Crystal & Space group & System & Functional & Remark & Result \\
\hline
tetragonal SrCa$_{3}$Cu$_{2}$Sb$_{2}$ & P$\bar{4}$m2 & - & HSE12s & doubtful: it includes the strain energy of another functional's geometry & energy of mixing from Sr2CuSb and Ca2CuSb in the Fm-3m structure 9.192 meV/atom \\
tetragonal Pd$_{9}$CuZn$_{2}$ & P4/mmm & aluminum-on-zinc substitution (Al$_{Zn}$), sublattice concentration 1/8 & r2SCAN-L & - & density of states within about 0.4 eV of the Fermi level 0.837 states/eV per atom \\
rhombohedral SrPbSe$_{2}$ & R$\bar{3}$m & - & HSE06 & - & calculated widest gap near the Fermi level 2.137 eV; calculated gap between filled and empty levels 2.137 eV \\
orthorhombic PtTe$_{5}$(100) slab & Cmmm & 8.2 Å thin film & GGA-PBEsol & - & surface energy 0.65 J/m² \\
rhombohedral Y$_{2}$CS & R$\bar{3}$m & - & HSE06 & - & calculated widest gap near the Fermi level 0.425 eV; calculated gap between filled and empty levels 0.425 eV \\
orthorhombic TaRh$_{2}$(001) slab & Cmcm & 5.8 Å thin film & r²SCAN & - & work function 4.71 eV \\
Bi2S3 & R-3c & (0001) surface, 6.2 Å film & LDA & - & ionization potential 5.08 eV \\
monoclinic TaIrO$_{4}$(001) slab & C2/m & 12.7 Å thin film & HISS+SOC & - & ionization potential 5.46 eV \\
tetragonal Hf$_{2}$VC$_{3}$(110) slab & I4/mmm & 9.0 Å thin film & GGA-PBEsol & - & calculated band gap 0.00 eV \\
tetragonal ScAlGe & P4/nmm & - & PET-MAD-S 1.6 (machine-learned potential) & - & elastic constant C11 149.2 GPa; elastic constant C12 80.08 GPa; elastic constant C13 31.27 GPa; elastic constant C33 165.2 GPa; elastic constant C44 -7.68 GPa \\
monoclinic Mg$_{2}$GaAl$_{2}$ & P2/m & - & PET-OMAD-S (machine-learned potential) & - & volume 18.4 Å³ per atom \\
monoclinic Si$_{5}$C & P2/m & neutral carbon vacancy (V$_{C}$), 48-atom supercell & SG4 & - & density of states within about 0.4 eV of the Fermi level 0.180 states/eV per atom \\
tetragonal Nb$_{5}$MoSi$_{2}$ & P$\bar{4}$m2 & - & GGA-PBEsol & - & formation energy -0.44 eV per atom \\
glaserite-type Rb3LuP2O8 & - & neutral vacant phosphorus site, 42 atoms per supercell & DD-RSH-CAM & doubtful & calculated widest gap near the Fermi level 4.562 eV \\
trigonal In$_{3}$SeF$_{7}$ & P3m1 & - & HISS & - & calculated band gap 4.57 eV \\
tetragonal Ti$_{5}$Co$_{4}$Al(110) slab & P4/mmm & 6.1 Å thin film & r²SCAN & doubtful & density of states within about 0.2 eV of the Fermi level 0.581 states/eV per atom; spin polarisation near the Fermi level 1.59 %; largest spin moment on one atom 1.483 μB \\